LiGa$_{2}$IBr$_{6}$ (space group P1) | r2SCAN+rVV10 | net spin moment 0.00 μB/atom
Tl$_{4}$NiOF$_{4}$ (space group P4/nmm) | r2SCAN+U | net spin moment 0.00 μB/atom